With r2SCAN with HSE06 band edges, we obtain for a Te-on-Mo antisite defect (Te_Mo) in Zn2MoO4(TeO3) [P2_1] (remark: further charges may be stable) a transition level above valence band (0/-2) of 3.02 eV and a transition level below conduction band (0/-2) of 1.77 eV.
Calculations on a La-on-Cu antisite defect (La_Cu) in La3CuGeSe7 [P6_3] with r2SCAN+rVV10 with HSE06 band edges (remark: further charges may be stable) yield a transition level above valence band (+2/0) of 1.88 eV and a transition level below conduction band (+2/0) of 0.27 eV.
With HSE06, we obtain for an O vacancy (V_O) in monocalcium aluminate (CaAl2O4) [P2_1/m] (atomic position 2e: 0.64, 0.25, 0.07) (remark: further charges may be stable) a transition level above valence band (+2/+1) of 3.65 eV, a transition level below conduction band (+2/+1) of 3.24 eV, a transition level above valence band (+1/0) of 4.14 eV and a transition level below conduction band (+1/0) of 2.74 eV.
With HSE06, we obtain for F on Te's site in MgZnTe2 [I-42d] a transition level above valence band (+1/-1) of 1.81 eV and a transition level below conduction band (+1/-1) of 0.98 eV.
Calculations on a S-on-F antisite defect (S_F) in SrLa2S2F4 [I4/mmm] with r2SCAN with HSE06 band edges yield a transition level above valence band (0/-1) of 1.26 eV and a transition level below conduction band (0/-1) of 1.49 eV.
With DD-RSH-CAM, we obtain for Li substituting for Mg (Li_Mg) in MgZrN2 [I4_1/amd] a transition level above valence band (0/-1) of 0.00 eV and a transition level below conduction band (0/-1) of 1.75 eV.
With r2SCAN with HSE06 band edges, we obtain for Ag vacancy in Ag4HgGe2S7 [Cc] (site 4a at 0.21 0.31 0.07) a transition level above valence band (+1/-1) of 0.40 eV and a transition level below conduction band (+1/-1) of 1.22 eV.
With HSE06, we obtain for Cl on O's site in C11H10O3 [P21] (site 2a at 0.13 0.5 0.02) a transition level above valence band (+1/0) of 0.44 eV, a transition level below conduction band (+1/0) of 2.20 eV, a transition level above valence band (0/-1) of 2.64 eV and a transition level below conduction band (0/-1) of 0.00 eV.
With r2SCAN, we obtain for the vacancy–B complex (V_O–B_Si) in sinoite (disilicon dinitride oxide) a transition level above valence band (+1/0) of 2.06 eV and a transition level above valence band (0/-1) of 3.29 eV.
With DD-RSH-CAM, we obtain for F substituting for Te (F_Te) in Sb2TeSe2 [R3m] (remark: further charges may be stable) a transition level above valence band (+1/-1) of 0.60 eV and a transition level below conduction band (+1/-1) of 0.02 eV.
Calculations on the Li–S complex (Li_i–S_O) in monoclinic gallia with PBE0 (remark: S_O–Li_i(+5) may not be converged) yield a transition level above valence band (+5/+3) of 1.28 eV.
Calculations on F substituting for I (F_I) in Re6Se7I4 [R3c] (site multiplicity 18, Wyckoff letter b, coordinates 0.07, 0.4, 0.95) with r2SCAN+rVV10 with HSE06 band edges yield a transition level above valence band (0/-1) of 2.17 eV and a transition level below conduction band (0/-1) of 0.33 eV.